Computed values

| Formula | Symmetry | System | Theory | Remark | Chromium Bader net charge at a total defect charge of 0 [e] |
|---|---|---|---|---|---|
| arsenic selenide | C2/m | interstitial chromium atom | r²SCAN+rVV10 | this charge state isn't settled | 1.05 |